Task: estimate the DD-PBE0 on HSE06 geometries result for Ge on Si's site next to S on Si's site in diamond cubic Si in Fd-3m (charge +1, spin 1/2, about C3v symmetry, nucleus: Si with 4 Si at 2.35 to 2.36 Å, 5.76 Å from the atom with the most spin, mean of 3 alike).
Answer: site spin magnetisation (Voronoi-cell integration) 0.016 electrons

Q: What does PBEsol on HSE06 geometries give for B on Si's site next to F on O's site in HfSiO4 in I41/amd (charge -1, spin 1/2, about Cs symmetry, nucleus: Si with 4 O at 1.65 to 1.70 Å, 2.55 Å from the atom with the most spin) (remark: this charge is never the stable one)?
A: The site spin magnetisation (Voronoi-cell integration) is 0.142 electrons.

Q: What does r²SCAN on HSE06 geometries give for the point defect Cd_Si in 4H-silicon carbide (4H polytype, charge 0, spin 1, on the hexagonal site of Si, about Cs symmetry, nucleus: C with 3 Si at 1.84 to 1.86 Å and 1 Cd at 2.20 Å, with the most spin, mean of 3 alike)?
A: The site spin magnetisation (Voronoi-cell integration) is 0.390 electrons.

Task: estimate the r²SCAN on HSE06 geometries result for the Y_Zr–H_i pair in zirconium silicate in I41/amd (charge -1, spin 1/2, about C1 symmetry, nucleus: O with 1 Si at 1.61 Å and 2 Zr at 2.16 to 2.20 Å, 2.16 Å from the atom with the most spin) (remark: this charge is never the stable one).
Answer: site spin magnetisation (Voronoi-cell integration) 0.035 electrons

Task: estimate the HSE06 result for the Y_Hf–V_O pair in hafnium oxide in Pca21 (charge 0, spin 1/2, on the O site with 3 Hf at a mean 2.10 Å, about C1 symmetry, nucleus: Hf with 6 O at 2.03 to 2.20 Å, with the most spin) (remark: the electron may be partly the host's own).
Answer: site spin magnetisation (Voronoi-cell integration) 0.242 electrons, integrated s spin density inside the atomic PAW sphere 0.004 electrons, p-orbital spin population in the atom's PAW sphere 0.007 electrons and d-orbital spin population in the atom's PAW sphere 0.100 electrons

Q: What does r²SCAN on HSE06 geometries give for the Al_Hf–H_i pair in ordered Hf0.5Zr0.5O2 in Pc (polar orthorhombic phase, Hf and Zr in alternate (001) planes, charge +1, spin 1/2, about C1 symmetry, nucleus: Hf with 7 O at 2.08 to 2.22 Å, 2.13 Å from the atom with the most spin) (remark: a lower, rearranged state exists)?
A: The site spin magnetisation (Voronoi-cell integration) is -0.015 electrons.

Q: What does DD-PBE0 on HSE06 geometries give for the point defect Rh_Sn in rutile tin dioxide in P42/mnm (charge +1, spin 1, about D2h symmetry, nucleus: Sn with 6 O at 2.05 to 2.14 Å, 3.72 Å from the atom with the most spin, mean of 4 alike)?
A: The site spin magnetisation (Voronoi-cell integration) is 0.000 electrons.

Q: What does r²SCAN on HSE06 geometries give for the C_Al–Ga_Al pair in α-alumina in R-3c (charge +2, spin 1/2, about C1 symmetry, nucleus: C with 3 O at 1.28 to 1.30 Å, part of the defect, 2.87 Å from the atom with the most spin)?
A: The site spin magnetisation (Voronoi-cell integration) is 0.000 electrons.

Q: What does r²SCAN on HSE06 geometries give for the point defect Mn_La in A-lanthanum oxide (charge -1, spin 5/2, about C3v symmetry, nucleus: La with 7 O at 2.37 to 2.82 Å, 3.91 Å from the atom with the most spin, mean of 6 alike)?
A: The site spin magnetisation (Voronoi-cell integration) is 0.005 electrons.

Task: estimate the HSE06 result for the point defect Tc_Ti in rutile titanium dioxide in P42/mnm (charge -1, spin 1, about D2h symmetry, nucleus: Ti with 6 O at 1.93 to 1.99 Å, 3.58 Å from the atom with the most spin, mean of 4 alike).
Answer: site spin magnetisation (Voronoi-cell integration) 0.020 electrons, integrated s spin density inside the atomic PAW sphere 0.001 electrons, p-orbital spin population in the atom's PAW sphere 0.001 electrons and d-orbital spin population in the atom's PAW sphere 0.019 electrons

Q: What does r²SCAN on HSE06 geometries give for the Y_Al–V_Al pair in w-aluminum nitride (charge -2, spin 1/2, about Cs symmetry, nucleus: Y with 4 N at 2.17 to 2.26 Å, part of the defect, 4.51 Å from the atom with the most spin)?
A: The site spin magnetisation (Voronoi-cell integration) is 0.002 electrons.

Q: What does r²SCAN on HSE06 geometries give for interstitial Co in zinc-blende SiGe in F-43m (an ordered alloy, charge 0, spin 3/2, about Td symmetry, nucleus: Ge with 4 Si at 2.40 Å, 4.81 Å from the atom with the most spin, mean of 4 alike)?
A: The site spin magnetisation (Voronoi-cell integration) is 0.000 electrons.

Task: estimate the HSE06 result for the Hf_Zr–O_i pair in monoclinic zirconia in P21/c (charge -1, spin 1/2, about C1 symmetry, nucleus: Hf with 7 O at 2.05 to 2.26 Å, part of the defect, 3.23 Å from the atom with the most spin) (remark: this charge is never the stable one).
Answer: site spin magnetisation (Voronoi-cell integration) -0.005 electrons and d-orbital spin population in the atom's PAW sphere -0.005 electrons

Q: What does PBEsol on HSE06 geometries give for the Se_As–V_Ga pair in ZB gallium arsenide (charge -1, spin 1/2, about Cs symmetry, nucleus: Se with 3 Ga at 2.48 Å, part of the defect, 3.8 Å from the atom with the most spin) (remark: probably depends on the cell's size)?
A: The site spin magnetisation (Voronoi-cell integration) is 0.007 electrons.

Q: What does PBEsol on HSE06 geometries give for the point defect Co_C in cubic diamond (carbon) (charge 0, spin 1/2, about C2v symmetry, nucleus: Co with 4 C at 1.73 to 1.75 Å, part of the defect and with the most spin)?
A: The site spin magnetisation (Voronoi-cell integration) is 0.462 electrons.